DFT results

When an iridium substitutional on gallium (Ir_Ga) in zincblende GaAs (F-43m, no. 216) (charge +1, spin 1/2, about C3v symmetry, nucleus: As with 4 Ga at 2.45 to 2.46 Å, 6.22 Å from the atom with the most spin, mean of 3 alike) is calculated with hybrid DFT (HSE06) (remark: sensitive to the k-mesh; the isotropic part lacks core polarization; in a test radical the isotropic part was over 25% off the all-electron value), the isotropic ⁷⁵As hyperfine coupling a is 38.2 MHz and the axial ⁷⁵As hyperfine coupling b (A∥ = a + 2b) is 5.77 MHz.